First-principles data

With r2SCAN, we obtain for Li2BaSiO4 (lithium barium orthosilicate) (P6_3cm, #185) a C11 of 138 GPa, a C12 of 58.6 GPa, a C13 of 57.1 GPa, a C33 of 116 GPa and a C44 of 48.1 GPa.